reaction Ru(cymene)(chd)* → Ru(chd)* + cymene* on Ru(0001) precovered with 10.1 H per nm², 1.59 nm² cell, chd: 1,3-cyclohexadiene, cymene: p-cymene
functional: rev-vdW-DF2
remark: this method missed its lab check on clean surfaces' barriers; the search may have missed a lower arrangement of the layer; the path may rise further; only an estimate, as no saddle converged
activation barrier from the adsorbed reactant: 0.97 eV